First-principles data

When MoSi2-type HfPd2 is calculated with DFT-r2SCAN, the E_f is -0.83 eV atom⁻¹. We ran DFT-r2SCAN on F9Nb3Rb2 (#12) and found that its net magnetization is 0.00 μB/atom. We ran r2SCAN+rVV10 on MgS2Y4 (#63) and found that its E_f is -1.33 eV atom⁻¹. We ran DFT-HSE06 on NdS6Tm3 (#11) (remark: 4f levels left out) and found that its theoretical E_g is 1.79 eV. When a dilute Ni impurity in Mn5Si3-type pentaniobium trisilicide is calculated with DFT-r2SCAN, the dilute heat of solution of Ni is 0.13 eV, the solution enthalpy ΔH_sol of Ni at the solid solubility limit is 0.76 eV and the lattice volume change per dissolved nickel atom is -1.1 Å^3. We ran r2SCAN+rVV10 on Ba2O5Se (#107) and found that its shear modulus is 19 GPa and its elastic modulus (E) is 51 GPa. We ran r2SCAN+U on CoO6TeZn2 (#15) and found that its E_f is -1.48 eV atom⁻¹. We ran DFT-r2SCAN on Ca7CoNb8F48 (P-1) and found that its incompressibility is 6 GPa. When Au3KSn3(1 2 0) (#59) is calculated with DFT-r2SCAN, the work function is 3.87 eV. When Mg2Ge3O8 (C2/m) is calculated with evGW0, the theoretical E_g is 6.63 eV. We ran DFT-r2SCAN on Ag11Sr (#141) and found that its net magnetization is 0.00 μB/atom. When IrNaO4Y(0 0 1) (#38) is calculated with RPBE, the E_ads(O) from RPBE is 2.904 eV, the OOH adsorption energy (RPBE) is 2.73 eV and the RPBE adsorption energy difference ΔE_O − ΔE_OOH is 0.17 eV.